intermetallic CoPt7 (#225), Cu_Co defect, 1 of 4 replaced | PBEsol | energy of substitution: -0.49 eV